{"formula": "hexagonal Ca5Mg", "sg": "P-6m2, no. 187", "case": "(11-20) surface, slab thickness = 5.7 Å", "xc": "r2SCAN+D3(BJ)-ATM", "work function [eV]": 2.83}
{"formula": "trigonal Ta4Nb5", "sg": "P-3m1, no. 164", "case": "(10-10) surface, slab thickness = 8.0 Å", "xc": "DFT (r2SCAN)", "work function [eV]": 3.85}
{"formula": "tetragonal TaWGe2Si2", "sg": "P4/mmm, no. 123", "case": "(110) surface, slab thickness = 4.6 Å", "xc": "HSE12s+SOC", "work function [eV]": 4.54}
{"formula": "orthorhombic CrB4", "sg": "Pnnm, no. 58", "case": "(001) surface, slab thickness = 4.2 Å", "xc": "DFT (PBEsol)", "work function [eV]": 4.79}
{"formula": "rhombohedral Zr2Mo2C3", "sg": "R3m, no. 160", "case": "(11-20) surface, slab thickness = 4.7 Å", "xc": "DFT (r2SCAN)", "work function [eV]": 3.34}
{"formula": "ScGeTe4", "sg": "Cmc21", "case": "sheet, 2 layers", "xc": "rev-vdW-DF2", "work function [eV]": 5.11}
{"formula": "Co3Si", "sg": "I4/mcm", "case": "(101) surface, 6.0 Å film", "xc": "hybrid DFT (HSE06)", "remark": "doubtful", "work function [eV]": 4.58}
{"formula": "cubic MnPtCuAl", "sg": "F-43m, no. 216", "case": "(110) surface, slab thickness = 4.2 Å", "xc": "vdW-DF-cx", "work function [eV]": 4.34}
{"formula": "tetragonal Pd7In", "sg": "I4/mmm, no. 139", "case": "(100) surface, slab thickness = 9.8 Å", "xc": "hybrid DFT (HSE06)", "work function [eV]": 4.92}
{"formula": "monoclinic SrV3O8", "sg": "C2/m, no. 12", "case": "(110) surface, slab thickness = 14.0 Å", "xc": "DFT (PBEsol)", "work function [eV]": 4.65}
{"formula": "FeSi-type PdGa", "case": "(001) surface, slab thickness = 12.2 Å", "xc": "DFT (r2SCAN)", "work function [eV]": 4.48}
{"formula": "orthorhombic LaZn2GaGe", "sg": "Imm2, no. 44", "case": "(010) surface, slab thickness = 4.3 Å", "xc": "DFT (LDA)", "work function [eV]": 4.38}
{"formula": "rhombohedral Au2AgZn4", "sg": "R-3m, no. 166", "case": "(0001) surface, slab thickness = 13.8 Å", "xc": "r2SCAN+SOC", "remark": "doubtful", "work function [eV]": 4.22}
{"formula": "hexagonal Y6RuSb2", "sg": "P-62m, no. 189", "case": "(10-10) surface, slab thickness = 7.0 Å", "xc": "hybrid DFT (HSE06)", "work function [eV]": 2.86}
{"formula": "tetragonal Mg5Pd4Sn", "sg": "P4/mmm, no. 123", "case": "(110) surface, slab thickness = 4.4 Å", "xc": "r2SCAN+D3(BJ)-ATM", "work function [eV]": 3.97}
{"formula": "CrIr", "sg": "P-6m2", "case": "(11-20) surface, 9.3 Å film", "xc": "hybrid DFT (HSE06)", "work function [eV]": 4.71}
{"formula": "orthorhombic SrLaAu3", "sg": "Cmcm, no. 63", "case": "(001) surface, slab thickness = 4.6 Å", "xc": "r2SCAN+rVV10", "work function [eV]": 3.52}
{"formula": "rhombohedral Ag6Al", "sg": "R-3, no. 148", "case": "(0001) surface, slab thickness = 7.0 Å", "xc": "DFT (r2SCAN)", "work function [eV]": 4.59}
{"formula": "YRh2Sn", "sg": "I4/mmm", "case": "(100) surface, 6.7 Å film", "xc": "r2SCAN+SOC", "work function [eV]": 3.67}
{"formula": "WCr2", "case": "(001) thin film, approximately 13 Å thick", "xc": "WC", "remark": "doubtful", "work function [eV]": 3.12}
{"formula": "tetragonal CoPdNi2", "sg": "P4/mmm, no. 123", "case": "(110) surface, slab thickness = 5.4 Å", "xc": "hybrid DFT (HSE06)", "remark": "doubtful: the run may have ended in a false, metastable or unconverged electronic or spin state", "work function [eV]": 4.49}
{"formula": "tetragonal Pd3NiCu2", "sg": "P4/mmm, no. 123", "case": "(110) surface, slab thickness = 8.3 Å", "xc": "DFT (PBEsol)", "work function [eV]": 5.09}
{"formula": "monoclinic La2Mo2C3", "sg": "C2/m, no. 12", "case": "(010) surface, slab thickness = 8.6 Å", "xc": "vdW-DF-cx", "work function [eV]": 2.41}
{"formula": "rhombohedral FeCuO3", "sg": "R-3, no. 148", "case": "(0001) surface, slab thickness = 9.1 Å", "xc": "DFT (PBEsol)", "remark": "not the ground state", "work function [eV]": 5.32}